Tl2HfBr2Cl4 (space group #12) | r2SCAN+rVV10 | density of states effective mass for electrons: 3.7 mₑ | N_c at 300 K: 1.8e+20 cm^-3 | energy separation to the next conduction band: 0.00 eV | effective mass of a hole (m*_h): 1.6 mₑ | m_h* (DOS): 3.5 mₑ | effective density of states at the valence band edge at 300 K: 1.7e+20 cm^-3
YMgScS4 (space group Imma) | DFT-r2SCAN | density of states effective mass for electrons: 0.58 mₑ | N_c at 300 K: 1.1e+19 cm^-3 | energy separation to the next conduction band: 0.21 eV | effective mass of a hole (m*_h): 1.2 mₑ | m_h* (DOS): 1.9 mₑ | effective density of states at the valence band edge at 300 K: 6.5e+19 cm^-3
SrMg2FeH8 (space group #164) | DFT-r2SCAN | density of states effective mass for electrons: 1.7 mₑ | N_c at 300 K: 5.6e+19 cm^-3 | energy separation to the next conduction band: 1.27 eV | effective mass of a hole (m*_h): 7.8 mₑ | m_h* (DOS): 15 mₑ | effective density of states at the valence band edge at 300 K: 1.5e+21 cm^-3
Ba5(O2)(PO4)3 (space group #176) | DFT-r2SCAN | density of states effective mass for electrons: 11 mₑ | N_c at 300 K: 8.8e+20 cm^-3 | separation between the lowest conduction band and the next one of the same spin: 4.14 eV | effective mass of a hole (m*_h): 38 mₑ | m_h* (DOS): 12 mₑ | effective density of states at the valence band edge at 300 K: 1e+21 cm^-3